First-principles data

C2H4N4 in P21/c, at 1 GPa | optB88-vdW | hole mass (harmonic mean over directions) 5.644 m_e
SnGeBi4Te8 in Cm, -1.5% uniaxial strain along [010] | MACE-MPA-0+D3(BJ) (machine-learned potential) | volume 32.5 Å³/atom
Zn5SeTe4 in I-4m2 | Stillinger-Weber (force field) | lowest optical phonon at the zone centre (negative if imaginary) 46.89 cm⁻¹
Zr2Zn3Al3 in Pmmm, +1.5% biaxial strain in the (100) plane, other dimensions held | DFT-LDA | density of states within about 0.2 eV of the Fermi level 0.305 states/eV per atom
triclinic C₂₆H₂₆Br₂N₂Te₃ in P1̄ | rVV10 (remark: doubtful: the result may have an error that comes from the set-up or the analysis) | electron effective mass 1.68 m_e
Al5As4Sb in I-4 | GFN1-xTB (tight binding) | bulk modulus 68 GPa
rock-salt indium arsenide in Fm3̄m | MS1 | density of states within about 0.2 eV of the Fermi level 0.555 states/eV per atom | mean Fermi velocity 8.644 10⁵ m/s
monoclinic Pt2 Sn2 Ta1 Te10 in C2/m | SCAN+rVV10 | theoretical band gap 0.00 eV